* (011)-oriented AlMnTa surface [No. 63]: r²SCAN γ_surf 2.50 J/m2
* praseodymium trihydride (PrH3) [No. 225], (110) surface plane: r²SCAN γ_surf 0.81 J/m2
* nickel beryllide (NiBe) [No. 198], (201) surface plane, NSP calculation: r²SCAN γ_surf 2.55 J/m2
* lanthanum titanium oxynitride (LaTiO2N) [No. 33], (112) surface plane: r²SCAN γ_surf 1.52 J/m2